formula & symmetry & case & theory & remark & result & observed \\
\hline
Hf4Ti3N7 & R-3m & - & SevenNet-0 (machine-learned potential) & - & enthalpy of formation -1.79 eV per atom & - \\
AsCaHg & P-62m & - & PBEsol & - & a-axis length 7.618 angstrom; lattice constant c 4.220 angstrom; theoretical density 7.413 g cm⁻³; mean nearest-neighbour (NN) spacing 2.937 angstrom; mean separation ⟨d⟩ between arsenic and its 9 closest neighbors 3.013 angstrom & - \\
ordered RbBr0.5I0.5(110) slab & P4/mmm & thickness t = 10.6 Å & HSE06@PBE & - & ionization energy 6.41 eV & - \\
ordered Sb2Se2.5S0.5 & - & freestanding sheet & PBE & - & enthalpy of formation -0.25 eV per atom & - \\
Ni3PtSi4 & Pm & neutral nickel-site vacancy (site 3 of 3), pure-element reservoirs, 32-atom supercell & r2SCAN & doubtful: it includes the strain energy of another functional's geometry & energy of formation 1.93 eV & - \\
NZr & P-3m1 & oxygen substituting for nitrogen, 1/18 substitution & PBEsol & - & energy of substitution -1.61 eV & - \\
Al2GaN3 & Cmc21 & indium substituting for gallium, 1/4 substitution & PBE & - & energy of substitution 1.70 eV & - \\
Nb2C & P-3m1 & (10-10) surface, 13.5 Å film & PBEsol & - & mean nearest-neighbour (NN) spacing 2.151 angstrom; height difference between the highest and lowest nuclei in the film 12.08 angstrom; shortest interatomic distance d_min 2.090 angstrom & - \\
ordered Bi2Se1.5Te1.5 & Cm & - & rVV10 & - & a-axis length 7.545 angstrom; lattice parameter b 4.355 angstrom; lattice constant c 20.21 angstrom & - \\
ordered Sn0.5Ge0.5C & Cm & - & PET-OMAD-S+D3(BJ) (machine-learned potential) & - & V/N 13.5 Å3/atom & - \\
ordered In0.5Al0.5P0.5Sb0.5(11-20) slab & R3m & thickness t = 8.5 Å & revTPSS & - & conduction band minimum below the vacuum level 3.97 eV & - \\
Ag2LiZn & P4/mmm & - & PBE+D3(BJ) & doubtful: it includes the strain energy of another functional's geometry & enthalpy of mixing ΔH_mix from the Pm-3m end members AgZn and AgLi -40.17 meV atom⁻¹ & - \\
LaPt2Si2(100) slab & P4/nmm & thickness t = 8.6 Å & PET-OMat-S (machine-learned potential) & - & surface energy per unit area 1.08 J/m2 & - \\
ordered Mg0.5Zn0.5S0.5Se0.5(11-20) slab & P3m1 & thickness t = 6.1 Å & PBEsol+D3(BJ) & - & ionization energy 6.12 eV & - \\
MoS2Se2Ta & P-6m2 & iodine substituting for sulfur, 1/8 substitution & rev-vdW-DF2 & doubtful: it includes the strain energy of another functional's geometry & energy of substitution 0.64 eV & - \\
MnFe3 & C2/m & - & MEAM (force field) & - & Hill shear modulus 44.61 GPa; VRH Young's modulus 122.4 GPa; Poisson's ratio ν_H in the Hill approximation 0.371; longitudinal sound velocity v_l (polycrystalline) 5.310 km s⁻¹; transverse acoustic velocity v_T in polycrystalline form 2.401 km s⁻¹; Θ_D (elastic) 352.7 K & - \\
ordered Ga0.5Al0.5N(100) slab & Pmn21 & thickness t = 9.5 Å & PBE & - & surface energy per unit area 1.93 J/m2 & - \\
SiO2 & Ima2 & N substituting for O (site 3 of 3), 12.5% N & PW91 & - & computed largest gap near E_F 4.784 eV; computed electronic gap between occupied and empty levels 0.771 eV & undoped SiO2 (quartz, P3121): band gap = 9.0 eV (approximate) \\
CCdSeZr(11-20) slab & P3m1 & thickness t = 8.0 Å & PBE0@PBE & - & conduction band minimum below the vacuum level 3.09 eV & - \\
LaO6Y3(010) slab & Cm & thickness t = 5.5 Å & PBEsol & - & computed minimum direct band gap 2.511 eV & - \\
Co2IrNiSi4 & Pm & - & PBEsol & - & V/N 12.1 Å3/atom & - \\
LuNiP & F-43m & (110) surface, 8.2 Å film & HSE06 & doubtful: the step to a band edge, which was taken from another method's bands, may not hold here & computed minimum direct band gap 0.253 eV & - \\
ordered Mg2Sn0.5Si0.5O4 & F-43m & phosphorus substituting for oxygen (next to 1 Si), P doping level: 12.5% & LDA & doubtful & computed largest gap near E_F 0.709 eV & - \\
Co3CuAg2Sn2 & Pmm2 & - & PBEsol & - & magnetic moment per atom 0.41 Bohr magnetons per atom & - \\